HSE06 on r2SCAN geometries gives an O atom (bonded to 2 In and 1 Ga; 2.53 Å from the defect) at an O vacancy holding two H (charge +2; as one H on metal and a hydroxyl; the missing O was bonded to 2 In, 1 Ga and 1 Zn; nearest metals Ga at 1.7 Å, Zn at 2.2 Å, In at 2.3 Å, In at 2.3 Å and In at 3.7 Å) in a-InGaZnO4 (cooling rate 270 K/ps) (remark: such values missed their lab check; a learned potential made the glass) a NQCC C_Q for ¹⁷O of 6.91 MHz. PBEsol on r2SCAN geometries gives Si on Zr's site at the I2 stacking fault on (0001) in Zr in P63/mmc (remark: not checked against measurements) a ΔE_seg (site adjacent to the fault plane, nearest position, negative = segregation favored) of -0.330 eV. CCSD(T)//ωB97X-D3(BJ) gives the gas-phase dissociation GaCp → Ga + Cp (remark: not checked against measurements) a BDE(0 K) of 3.66 eV. LAK ΔSCF on r2SCAN geometries gives a Zn atom (neighbours O at 1.87, 2.01, 2.03 and 2.12 Å; nearest metal Zn at 2.83 Å; 2.14 Å from the defect) at an O vacancy (charge +2; the missing O was bonded to 2 In and 1 Zn; nearest metals Zn at 2.1 Å, In at 2.4 Å, In at 2.4 Å, Zn at 3.0 Å and In at 3.3 Å) in a-In–Ga–Zn–O with cation ratio In:Ga:Zn = 5:1:6 (remark: not checked against measurements; a learned potential made the glass; includes a lasting rearrangement of the glass; without the cell's charged background, about 0.2 eV higher per unit of positive charge) a Zn 2p core-level shift (CLS) from the mean Zn binding energy in the pristine film of 0.29 eV. rev-vdW-DF2 gives TaNF adsorbed on N-terminated ε-TaN(10-11) (remark: this method missed its lab check) a formation energy (reference phases: Ta(s), HF(g), NH3(g), H2(g)) of -3.09 eV. r2SCAN gives a nitrogen-on-oxygen substitution in hexagonal lanthanum sesquioxide in P-3m1, No. 164 (substitutional site 1a, first coordination shell 6 × La and 6 × O, average site-to-neighbour distance 2.94 Å) (remark: this charge state isn't settled) a Q_Bader(N), q = +3 of -0.17 e, a Q_Bader(N), q = +2 of -0.60 e, a Q_Bader(N), q = 0 of -1.37 e and a Q_Bader(N), q = -1 of -1.82 e. ωB97M-V/C-PCM//B3LYP-D4 predicts that the hydrolysis of the Si–C bond of Si(OSiH3)3-CH3 (a low-k organosilicate cluster model) in aqueous solution (model with 3 extra explicit waters, reacting associatively in pure water) (remark: this method missed its lab check) has a Gibbs free energy barrier at 25 °C (largest rise from the reactants or any preceding minimum) of 213.2 kJ/mol and a lg(k/s⁻¹) per bond from Eyring theory in pure H2O at 25 °C of -24.5. DD-RSH-CAM gives a tantalum-on-hafnium substitution in m-hafnium(IV) oxide a r_min(Ta–O), charge state q = -3 of 2.01 Å and an off-centre displacement of the Ta atom at charge -3 of 0.48 Å. r2SCAN predicts that nitrogen trapped by the aluminum vacancy in platinum dialuminide (PtAl2) in Fm-3m, No. 225 (4-fold Al-coordinated N, one Pt atom transferred from the Pt to the Al sublattice) has a QTAIM atomic charge q(N) of -2.36 e and a nitrogen atomic volume V from Bader partitioning of 17.6 Å3. HSE06 on r2SCAN geometries gives an O atom (bonded to 1 In and 2 Ga at 1.85 to 2.09 Å) in amorphous In-Ga-Zn oxide (In:Ga:Zn = 1:2:1) (defect-free, quenched sample 4) (remark: such values missed their lab check; a learned potential made the glass) a NQCC C_Q for ¹⁷O of 6.28 MHz. DD-PBE0 on HSE06 geometries gives a silicon-site vacancy in zirconium(IV) silicate (ZrSiO4) in I4_1/amd, No. 141 (charge -1, spin 1/2, about C1 symmetry, nucleus: Si with 4 O at 1.62 to 1.63 Å, 2.94 Å from the atom with the most spin) (remark: the state is in doubt; the isotropic part lacks core polarization) a ²⁹Si isotropic hf coupling (Axx + Ayy + Azz)/3 of -0.18 MHz and an anisotropic HF interaction constant b for ²⁹Si (defined by A∥ = a + 2b) of -0.49 MHz. r2SCAN+rVV10 predicts that vacancy-compensated monoclinic P21/c ZrO2 (6.25 cation% La, 1.56% of O sites vacant) with the dopants in successively filled adjacent cation layers perpendicular to [010] of the polar phase (fully relaxed Zr30La2O63 supercell) (remark: not checked against measurements) has a polycrystalline bulk modulus in the Hill approximation of 152 GPa and a G_VRH of 86 GPa. transition-state theory on r2SCAN+rVV10 predicts that the reaction O-H* + MoO2Cl2 → O-MoO2Cl* + HCl at a full inhibitor layer of dichlorodimethylsilane (bound by SiMe2Cl2 + H* → SiC2H6Cl* + HCl; 3.6 per nm²) on amorphous Al2O3 surface with an OH density of 7.2 nm⁻² (A = 1.11 nm², P = 10 Pa) (remark: not checked against measurements; one patch of a glass that a learned potential made; the slab has a lower form; with estimated vibrations) has a log10 of the site-normalised net rate (s⁻¹) at 250 °C, parallel reactions not considered of -19.8, a log10 of the site-normalised net rate (s⁻¹) at 400 °C, parallel reactions not considered of -15.4 and a log10 of the site-normalised net rate (s⁻¹) at 550 °C, parallel reactions not considered of -12.6. transition-state theory on rev-vdW-DF2//r2SCAN+rVV10 gives RuO4 adsorbed on a full inhibitor layer of acetic acid (bound by AcOH + NH2* → C2H3O2* + NH3; 4.3 per nm²), less one molecule per cell, on a-Si3N4 with 4.3 NH2/nm² and 4.3 NH/nm² (A = 1.16 nm² per cell) (remark: not checked against measurements; one patch of a glass that a learned potential made; the slab has a lower form; with estimated vibrations) an activation energy of non-dissociative desorption at 250 °C (Arrhenius) of 0.45 eV, a lg(k_des/s⁻¹), molecular desorption, T = 150 °C of 10.0, a lg(k_des/s⁻¹), molecular desorption, T = 250 °C of 11.1 and a lg(k_des/s⁻¹), molecular desorption, T = 350 °C of 11.7. ωB97M-V//ωB97X-D3(BJ) predicts that gaseous SiMe3(OiPr) (name: isopropoxytrimethylsilane) (remark: not checked against measurements) has a vertical IP of 9.56 eV and an IE_ad of 9.08 eV. HSE06 on r2SCAN geometries gives an O atom (neighbours Zn at 1.94 Å (which has 4 O), Zn at 2.00 Å (4 O), In at 2.11 Å (4 O); 3.22 Å from the defect) at an O vacancy (charge +1; the missing O was bonded to 2 In and 2 Zn; nearest metals Zn at 1.7 Å, In at 2.1 Å, Zn at 2.3 Å, In at 2.4 Å and In at 3.8 Å) in a-In–Ga–Zn–O with cation ratio In:Ga:Zn = 3:1:1 (remark: a learned potential made the glass; it may ionize in a larger cell; this form is never the stable one in HSE06) a local s spin magnetization inside the PAW sphere of 0.009 electrons and a spin-up minus spin-down p occupancy of the atom's PAW sphere of 0.088 electrons. ωB97M-V//ωB97X-D3(BJ) predicts that the gas-phase dissociation MoCpMe⁺ → MoCp + CH3⁺ (remark: not checked against measurements) has an energy change on dissociation at 0 K of 6.61 eV. ωB97X-D3(BJ) gives gaseous HOCl⁻ (doublet, in loosely held pieces, anion of: hypochlorous acid) a zero-point energy of 0.280 eV. a collision-limit estimate on r2SCAN-D4//PBE0-D3(BJ) gives the gas-phase reaction [Sc(iPr)3]2 → 2 Sc(iPr)3 (remark: not checked against measurements) a log10 of an upper bound on the high-pressure rate constant in s⁻¹ at 200 °C of 2.0, a log10 of an upper bound on the high-pressure rate constant in s⁻¹ at 300 °C of 5.3 and a log10 of an upper bound on the high-pressure rate constant in s⁻¹ at 400 °C of 7.6. rev-vdW-DF2 predicts that the reaction Co(iPr-amd)2* → Co(CH3CH(CH3)NC(CH2)NCH(CH3)CH3)(iPr-amd)* + H* on Si-terminated CoSi2(111) (iPr-amd: N,N'-diisopropylacetamidinate) has a breaking C-H bond distance at the TS of 1.60 Å, a modulus of the imaginary harmonic frequency of the transition structure on a rigid slab of 855 cm⁻¹, a q_Bader(ads) at the TS of -1.14 e and a zero-point energy contribution to the forward activation barrier of -0.21 eV. r2SCAN+rVV10 gives the etch step (*Si)3SiH + HF(g) + H2O(g) → (*Si)3SiF + H2(g) + H2O(g) (HF replacing H, with H2O as the proton's relay) on Si(111), with one H on each top Si atom (1.15 nm² cell) a lower bound on the imaginary frequency of the first-order saddle point of 427 cm⁻¹. HISS gives oxygen vacancy near the a-Al2O3/a-InGaZnO4 interface (layer: amorphous InGaZnO4, distance from interface 1: 5.1 Å, bonded atoms: 2 Ga + 2 Zn) (remark: one site in one model; shallow levels aren't counted; includes a wider rearrangement of the stack; a lower structure may be missing) a thermodynamically stable charge state for all Fermi levels in the gap of amorphous InGaZnO4 of 2 e. r2SCAN+rVV10 gives the reaction [C4H9S]* + HfCl4 → Cl* + [C4H9S]HfCl3 at a full inhibitor layer of butanethiol (bound by BuSH → C4H9S* + ½ H2; 5.7 per nm²) on bare Ru(0001) surface (A = 1.57 nm² per cell) (remark: not checked against measurements; from a constrained structure, not a true saddle; the top may be a constrained point on the way into the layer) a transition-state energy relative to the separated reactants of 1.92 eV. r2SCAN+rVV10 predicts that polar orthorhombic (Pca21) HfO2 with Mo on 12.5% of the cation sites and compensating vacancies on 6.25% of the cation sites (stress-free, one quasi-random Hf26Mo4O64 cell) has a cell volume divided by the number of cation sites of 33.18 Å3 and an avg. polar displacement of anions vs. ideal fluorite lattice sites of 0.239 Å.